Calculated properties

Compound, Space group, Case, Method, Result
LiIr3, Imm2, -, r2SCAN meta-GGA, energy of the cheapest swap of two unlike atoms 1.29 eV
Fe3GaAl2, P63/mmc, (11-20) surface, r2SCAN meta-GGA, surface energy 1.75 J/m²
orthorhombic AgPS, Pnma, Zn_i center, "the study of a defect (r2SCAN, against HSE06's band edges)", "defect's formation energy in mid-gap, under the growth that favours it 2.95 eV; interstitial's formation energy in mid-gap, from its element 1.50 eV"
monoclinic Mg2NiGe2, C2/m, -, r2SCAN meta-GGA, shear modulus 35 GPa; Young's modulus 93 GPa
orthorhombic bismuth selenide chloride, Pnma, -, r2SCAN+rVV10, calculated least direct gap 2.16 eV
Ti5GeSi2, I4/mcm, -, r2SCAN meta-GGA, shear modulus 90 GPa; Young's modulus 222 GPa
orthorhombic ScGeTe4, Cmc2_1, "V_Te⁰ center, Te-rich limit", r2SCAN+D4, formation energy 0.73 eV
NaCl-type strontium monoselenide, -, -, "the study of doping limits (r2SCAN, against HSE06's band edges)", n-type doping limit below the conduction-band bottom -1.32 eV; p-type doping limit above the valence-band top -0.50 eV
tetragonal NaLiS, P4/nmm, treated as non-magnetic, r2SCAN meta-GGA, density 1.97 g/cm³; cohesive energy 3.27 eV/atom
Hf2Se, P4/nmm, -, r2SCAN+rVV10, shear modulus 55 GPa; Young's modulus 142 GPa
trigonal lithium zirconium nitride, P-3m1, -, HSE06 hybrid DFT, formation energy -1.22 eV per atom
orthorhombic Mg2SnSe4, Pnma, (100) slab, r2SCAN+rVV10, ionization potential 6.48 eV